DFT results

- Li2TlBiO4 [I-42m, tetragonal]: r2SCAN volume 13 Å³ per atom
- Cd4S3Te [Cm, monoclinic]: vdW-DF-cx volume 27 Å³ per atom
- Ti4AgAl3 [I4/mmm, tetragonal]: PBEsol volume 16 Å³ per atom
- SnSi2CGe2 [P3m1, trigonal]: LDA volume 19 Å³ per atom